| crystal | symmetry | method | electron effective mass [m_0] |
|---|---|---|---|
| Ca3MoO6 | C2/m | r²SCAN | 1.40 |
| TlV(SO4)2 | R-3 | r2SCAN+U | 10.00 |